{"compound": "a-In-Ga-O (cation ratio In:Ga = 1:2)", "system": "O atom (bonded to 1 In and 2 Ga; 3.52 Å from the defect) at an O vacancy holding one H (charge -1; as H on metal; the missing O was bonded to 3 Ga; nearest metals Ga at 2.0 Å, Ga at 2.0 Å, Ga at 2.6 Å, In at 3.2 Å and Ga at 3.3 Å)", "method": "HSE06 on r2SCAN geometries", "remark": "such values missed their lab check; a learned potential made the glass; metals trap two of the electrons, and in HSE06 such forms are almost never as stable as charge +1", "quadrupole coupling C_Q of ¹⁷O [MHz]": 6.32}
{"compound": "a-Ga-Zn-O (cation ratio Ga:Zn = 1:2)", "system": "O atom (bonded to 2 Ga and 1 Zn; 2.81 Å from the defect) at an O vacancy (charge +2; the missing O was bonded to 1 Ga and 3 Zn; nearest metals Zn at 2.5 Å, Zn at 2.7 Å, Zn at 2.8 Å, Zn at 2.9 Å and Ga at 3.0 Å)", "method": "HSE06 on r2SCAN geometries", "remark": "such values missed their lab check; a learned potential made the glass; includes a lasting rearrangement of the glass; the sign means little, as η is near 1", "quadrupole coupling C_Q of ¹⁷O [MHz]": 4.92}
{"compound": "a-In-Ga-O (cation ratio In:Ga = 1:1)", "system": "O atom (bonded to 1 In and 2 Ga; 2.68 Å from the defect) at interstitial H (charge -1; as H on metal; nearest metals Ga at 1.5 Å, Ga at 2.6 Å, Ga at 2.9 Å, In at 2.9 Å and Ga at 3.0 Å)", "method": "DFT-r2SCAN", "remark": "such values missed their lab check; a learned potential made the glass; usually not the lowest form at this charge; includes a lasting rearrangement of the glass", "quadrupole coupling C_Q of ¹⁷O [MHz]": 4.17, "field-gradient asymmetry η": 0.43}
{"compound": "a-Ga-Zn-O (cation ratio Ga:Zn = 1:5)", "system": "O atom (bonded to 3 Zn; to 4 Zn without the defect; 2.36 Å from the defect) at an O vacancy (charge +2; the missing O was bonded to 4 Zn; nearest metals Zn at 2.1 Å, Zn at 2.6 Å, Zn at 2.7 Å, Zn at 2.8 Å and Zn at 3.4 Å)", "method": "LAK on r2SCAN geometries", "remark": "such values missed their lab check; a learned potential made the glass", "quadrupole coupling C_Q of ¹⁷O [MHz]": 2.71}
{"compound": "amorphous In-Zn oxide (In:Zn = 1:5)", "system": "O atom (bonded to 1 In and 3 Zn; 3.13 Å from the defect) at an O vacancy (charge 0; the missing O was bonded to 4 Zn; nearest metals Zn at 1.7 Å, Zn at 1.7 Å, Zn at 1.8 Å, Zn at 2.4 Å and Zn at 3.2 Å)", "method": "LAK on r2SCAN geometries", "remark": "such values missed their lab check; a learned potential made the glass; the sign means little, as η is near 1", "quadrupole coupling C_Q of ¹⁷O [MHz]": -1.80}
{"compound": "a-In-Zn-O (cation ratio In:Zn = 1:1)", "system": "O atom (bonded to 3 In and 1 Zn; 2.71 Å from the defect) at an O vacancy with one H 4.2 Å away (charge +1; as H on metal; the missing O was bonded to 3 In and 1 Zn; the metals nearest to the vacant site are In at 2.0 Å, In at 2.3 Å, In at 2.5 Å, Zn at 2.6 Å and Zn at 2.6 Å)", "method": "HSE06 on r2SCAN geometries", "remark": "such values missed their lab check; a learned potential made the glass", "quadrupole coupling C_Q of ¹⁷O [MHz]": 3.31}
{"compound": "a-Ga₂O₃", "system": "O atom (bonded to 3 Ga; 3.99 Å from the defect) at an O vacancy (charge +2; the missing O was bonded to 3 Ga; nearest metals Ga at 1.9 Å, Ga at 2.1 Å, Ga at 2.4 Å, Ga at 3.5 Å and Ga at 3.5 Å)", "method": "LAK on r2SCAN geometries", "remark": "such values missed their lab check; a learned potential made the glass", "quadrupole coupling C_Q of ¹⁷O [MHz]": 4.48}
{"compound": "amorphous InGaZnO_x (In/Ga/Zn molar ratio 2/3/1)", "system": "O atom (bonded to 3 Ga; 2.89 Å from the defect) at an O vacancy holding one H (charge +1; as H on metal; the missing O was bonded to 2 In and 2 Ga; nearest metals Ga at 1.9 Å, Ga at 2.2 Å, In at 2.4 Å, In at 2.4 Å and Zn at 3.5 Å)", "method": "DFT-r2SCAN", "remark": "such values missed their lab check; a learned potential made the glass", "quadrupole coupling C_Q of ¹⁷O [MHz]": 6.35, "field-gradient asymmetry η": 0.20}
{"compound": "a-In-Ga-O (cation ratio In:Ga = 3:1)", "system": "O atom (bonded to 4 In at 2.07 to 2.32 Å), undefected host, quenched structure no. 6", "method": "HSE06 on r2SCAN geometries", "remark": "such values missed their lab check; a learned potential made the glass; the sign means little, as η is near 1", "quadrupole coupling C_Q of ¹⁷O [MHz]": 1.95}
{"compound": "amorphous In-Ga-Zn oxide (In:Ga:Zn = 1:1:4)", "system": "O atom (bonded to 2 In and 2 Zn; 3.34 Å from the defect) at an O vacancy holding one H (charge +1; as H on metal; the missing O was bonded to 1 In and 3 Zn; nearest metals Zn at 1.8 Å, Zn at 1.8 Å, Zn at 2.0 Å, In at 2.4 Å and Ga at 3.6 Å)", "method": "LAK on r2SCAN geometries", "remark": "such values missed their lab check; a learned potential made the glass", "quadrupole coupling C_Q of ¹⁷O [MHz]": -1.61}
{"compound": "amorphous In-Ga-Zn oxide (In:Ga:Zn = 1:4:1)", "system": "O atom (bonded to 3 Ga; 3.98 Å from the defect) at an O vacancy (charge +2; the missing O was bonded to 1 In and 2 Ga; nearest metals In at 1.8 Å, Ga at 2.2 Å, Ga at 2.5 Å, In at 3.2 Å and Ga at 3.5 Å)", "method": "LAK on r2SCAN geometries", "remark": "such values missed their lab check; a learned potential made the glass; includes a lasting rearrangement of the glass", "quadrupole coupling C_Q of ¹⁷O [MHz]": 5.16}
{"compound": "amorphous InGaZnO_x (In/Ga/Zn molar ratio 2/1/1)", "system": "O atom (bonded to 3 In and 1 Ga at 1.89 to 2.62 Å), undefected host, quenched structure no. 8", "method": "HSE06 on r2SCAN geometries", "remark": "such values missed their lab check; a learned potential made the glass; the sign means little, as η is near 1", "quadrupole coupling C_Q of ¹⁷O [MHz]": -4.04}
{"compound": "a-Ga-Zn-O (cation ratio Ga:Zn = 5:1)", "system": "O atom (bonded to 2 Ga and 1 Zn; 3.23 Å from the defect) at an O vacancy (charge +2; the missing O was bonded to 3 Ga; nearest metals Ga at 1.7 Å, Ga at 2.4 Å, Ga at 2.7 Å, Ga at 2.9 Å and Ga at 3.2 Å)", "method": "LAK on r2SCAN geometries", "remark": "such values missed their lab check; a learned potential made the glass", "quadrupole coupling C_Q of ¹⁷O [MHz]": 4.90}
{"compound": "a-Ga-Zn-O (cation ratio Ga:Zn = 2:1)", "system": "O atom (bonded to 3 Ga; 3.14 Å from the defect) at an O vacancy (charge 0; the missing O was bonded to 2 Ga and 1 Zn; nearest metals Ga at 1.4 Å, Ga at 1.7 Å, Zn at 2.1 Å, Ga at 3.5 Å and Ga at 3.8 Å)", "method": "DFT-r2SCAN", "remark": "such values missed their lab check; a learned potential made the glass", "quadrupole coupling C_Q of ¹⁷O [MHz]": 4.92, "field-gradient asymmetry η": 0.32}
{"compound": "amorphous InGaZnO_x (In/Ga/Zn molar ratio 2/1/2)", "system": "O atom (bonded to 1 In, 2 Ga and 1 Zn; 2.68 Å from the defect) at interstitial H (charge -1; as H on metal; nearest metals Zn at 1.7 Å, Zn at 1.8 Å, In at 3.0 Å, Ga at 3.0 Å and In at 3.2 Å)", "method": "HSE06 on r2SCAN geometries", "remark": "such values missed their lab check; a learned potential made the glass; usually not the lowest form at this charge", "quadrupole coupling C_Q of ¹⁷O [MHz]": -2.25}
{"compound": "amorphous In-Ga-Zn oxide (In:Ga:Zn = 3:1:1)", "system": "O atom (bonded to 2 In and 1 Zn at 1.88 to 2.08 Å), defect-free, quenched sample 5", "method": "DFT-r2SCAN", "remark": "such values missed their lab check; a learned potential made the glass", "quadrupole coupling C_Q of ¹⁷O [MHz]": 5.35, "field-gradient asymmetry η": 0.49}
{"compound": "amorphous InGaZnO_x (In/Ga/Zn molar ratio 2/1/3)", "system": "O atom (bonded to 2 In and 2 Zn; 2.96 Å from the defect) at interstitial H (charge +1; as a hydroxyl; nearest metals Zn at 2.4 Å, Zn at 2.4 Å, In at 2.5 Å, In at 2.6 Å and In at 2.7 Å)", "method": "HSE06 on r2SCAN geometries", "remark": "such values missed their lab check; a learned potential made the glass", "quadrupole coupling C_Q of ¹⁷O [MHz]": 4.14}
{"compound": "amorphous InGaZnO_x (In/Ga/Zn molar ratio 5/1/6)", "system": "O atom (bonded to 3 In and 1 Zn at 1.97 to 2.21 Å), undefected host, quenched structure no. 7", "method": "HSE06 on r2SCAN geometries", "remark": "such values missed their lab check; a learned potential made the glass; the sign means little, as η is near 1", "quadrupole coupling C_Q of ¹⁷O [MHz]": 1.71}
{"compound": "a-In-Zn-O (cation ratio In:Zn = 1:2)", "system": "O atom (bonded to 2 In and 2 Zn; to 1 In and 3 Zn without the defect; 2.48 Å from the defect) at an O vacancy (charge 0; the missing O was bonded to 1 In and 3 Zn; nearest metals Zn at 1.7 Å, Zn at 1.8 Å, In at 2.2 Å, Zn at 2.7 Å and In at 3.0 Å)", "method": "DFT-r2SCAN", "remark": "such values missed their lab check; a learned potential made the glass; it may ionize in a larger cell; includes a lasting rearrangement of the glass", "quadrupole coupling C_Q of ¹⁷O [MHz]": -1.10, "field-gradient asymmetry η": 0.24}
{"compound": "amorphous In-Ga-Zn oxide (In:Ga:Zn = 3:2:1)", "system": "O atom (bonded to 1 In and 2 Ga; 2.70 Å from the defect) at interstitial H (charge -1; as H on metal; nearest metals Ga at 1.6 Å, Ga at 2.9 Å, In at 3.0 Å, Zn at 3.5 Å and Ga at 3.5 Å)", "method": "DFT-r2SCAN", "remark": "such values missed their lab check; a learned potential made the glass; usually not the lowest form at this charge", "quadrupole coupling C_Q of ¹⁷O [MHz]": 5.59, "field-gradient asymmetry η": 0.06}
{"compound": "amorphous In-Ga oxide (In:Ga = 2:1)", "system": "O atom (bonded to 4 In; 3.84 Å from the defect) at interstitial H (charge -1; as H on metal; nearest metals In at 1.9 Å, In at 1.9 Å, Ga at 2.6 Å, In at 3.2 Å and Ga at 3.3 Å)", "method": "DFT-r2SCAN", "remark": "such values missed their lab check; a learned potential made the glass; usually not the lowest form at this charge; includes a lasting rearrangement of the glass", "quadrupole coupling C_Q of ¹⁷O [MHz]": 1.94, "field-gradient asymmetry η": 0.76}
{"compound": "amorphous In-Ga-Zn oxide (In:Ga:Zn = 10:1:1)", "system": "O atom (bonded to 3 In and 1 Ga at 1.99 to 2.48 Å), defect-free, quenched sample 6", "method": "HSE06 on r2SCAN geometries", "remark": "such values missed their lab check; a learned potential made the glass; the sign means little, as η is near 1", "quadrupole coupling C_Q of ¹⁷O [MHz]": -3.15}
{"compound": "amorphous InGaZnO_x (In/Ga/Zn molar ratio 4/1/1)", "system": "O atom (bonded to 2 In and 1 Ga; 3.96 Å from the defect) at interstitial H (charge -1; as a hydroxyl; nearest metals Ga at 2.4 Å, In at 2.7 Å, In at 2.7 Å, In at 2.9 Å and In at 3.1 Å)", "method": "HSE06 on r2SCAN geometries", "remark": "such values missed their lab check; a learned potential made the glass; metals trap two of the electrons, and in HSE06 such forms are almost never as stable as charge +1; includes a lasting rearrangement of the glass", "quadrupole coupling C_Q of ¹⁷O [MHz]": 4.78}
{"compound": "a-Ga-Zn-O (cation ratio Ga:Zn = 1:1)", "system": "O atom (neighbours Ga at 1.88 Å (which has 3 O), Ga at 1.92 Å (5 O), Zn at 1.99 Å (4 O); 1.79 Å from the defect) at an O vacancy with one H 4.0 Å away (charge -1; as H on metal; the missing O was bonded to 2 Ga and 2 Zn; the metals nearest to the vacant site are Ga at 1.3 Å, Zn at 1.8 Å, Zn at 2.1 Å, Zn at 3.2 Å and Zn at 3.4 Å)", "method": "DFT-r2SCAN", "remark": "such values missed their lab check; a learned potential made the glass; metals trap two of the electrons; the sign means little, as η is near 1", "quadrupole coupling C_Q of ¹⁷O [MHz]": 4.29, "field-gradient asymmetry η": 0.92}
{"compound": "amorphous In-Ga-Zn oxide (In:Ga:Zn = 1:1:2)", "system": "O atom (bonded to 1 In and 2 Zn; 3.07 Å from the defect) at an O vacancy (charge +2; the missing O was bonded to 2 In and 2 Zn; nearest metals Zn at 2.3 Å, In at 2.3 Å, In at 2.3 Å, Zn at 2.8 Å and Zn at 3.2 Å)", "method": "LAK on r2SCAN geometries", "remark": "such values missed their lab check; a learned potential made the glass", "quadrupole coupling C_Q of ¹⁷O [MHz]": 5.18}
{"compound": "amorphous In-Ga oxide (In:Ga = 1:5)", "system": "O atom (bonded to 3 Ga; 3.05 Å from the defect) at an O vacancy holding one H (charge +1; as H on metal; the missing O was bonded to 3 Ga; nearest metals Ga at 1.5 Å, Ga at 1.9 Å, Ga at 3.4 Å, Ga at 3.6 Å and Ga at 3.6 Å)", "method": "HSE06 on r2SCAN geometries", "remark": "such values missed their lab check; a learned potential made the glass; includes a lasting rearrangement of the glass", "quadrupole coupling C_Q of ¹⁷O [MHz]": 6.12}
{"compound": "amorphous In-Ga-Zn oxide (In:Ga:Zn = 1:2:1)", "system": "O atom (bonded to 1 In and 2 Ga; 3.27 Å from the defect) at an O vacancy with one H 3.9 Å away (charge -1; as H on metal; the missing O was bonded to 2 Ga and 1 Zn; the metals nearest to the vacant site are Ga at 1.3 Å, Ga at 2.1 Å, In at 2.1 Å, Ga at 3.3 Å and Ga at 3.4 Å)", "method": "DFT-r2SCAN", "remark": "such values missed their lab check; a learned potential made the glass; metals trap two of the electrons, and in HSE06 such forms are almost never as stable as charge +1", "quadrupole coupling C_Q of ¹⁷O [MHz]": 6.29, "field-gradient asymmetry η": 0.43}
{"compound": "amorphous InGaZnO_x (In/Ga/Zn molar ratio 1/3/6)", "system": "O atom (bonded to 2 Ga and 1 Zn; 3.78 Å from the defect) at an O vacancy (charge +2; the missing O was bonded to 1 In and 3 Zn; nearest metals Zn at 2.0 Å, Zn at 2.0 Å, In at 2.4 Å, Zn at 2.5 Å and Zn at 2.9 Å)", "method": "LAK on r2SCAN geometries", "remark": "such values missed their lab check; a learned potential made the glass", "quadrupole coupling C_Q of ¹⁷O [MHz]": 4.43}
{"compound": "amorphous InGaZnO₄ with a low mass density of 5.53 g cm⁻³", "system": "O atom (bonded to 1 In, 1 Ga and 1 Zn; 3.42 Å from the defect) at interstitial H (charge +1; as a hydroxyl; nearest metals Zn at 2.4 Å, Ga at 2.7 Å, Zn at 2.8 Å, Ga at 2.8 Å and Zn at 2.9 Å)", "method": "HSE06 on r2SCAN geometries", "remark": "such values missed their lab check; a learned potential made the glass; the sign means little, as η is near 1", "quadrupole coupling C_Q of ¹⁷O [MHz]": 4.96}
{"compound": "a-In-Zn-O (cation ratio In:Zn = 5:1)", "system": "O atom (bonded to 3 In and 1 Zn at 2.10 to 2.18 Å), undefected host, quenched structure no. 7", "method": "DFT-r2SCAN", "remark": "such values missed their lab check; a learned potential made the glass", "quadrupole coupling C_Q of ¹⁷O [MHz]": -2.32, "field-gradient asymmetry η": 0.86}
{"compound": "amorphous In-Ga-Zn oxide (In:Ga:Zn = 5:1:3)", "system": "O atom (bonded to 4 In; 3.70 Å from the defect) at interstitial H (charge +1; as a hydroxyl; nearest metals Ga at 2.5 Å, In at 2.6 Å, In at 2.6 Å, In at 2.9 Å and In at 3.1 Å)", "method": "DFT-r2SCAN", "remark": "such values missed their lab check; a learned potential made the glass", "quadrupole coupling C_Q of ¹⁷O [MHz]": 1.52, "field-gradient asymmetry η": 0.12}